Compound  Space group  System  Method  Result
BaO6PtRu  #149  -  r2SCAN  mean phonon frequency 338 1/cm; θ_D (from mean phonon frequency) 649 K; widest gap in the phonon density of states 113 1/cm; ZPVE 62.9 meV per atom; constant-volume specific heat capacity at 298 K 0.329 J/(g K)
Mn4O9Ta2  #165  at 300 K  r²SCAN+U  phonon thermal conductivity along the a axis 3.8 W/(m K); κ_L along b 3.8 W/(m K); κ_L,c 4.8 W/(m K)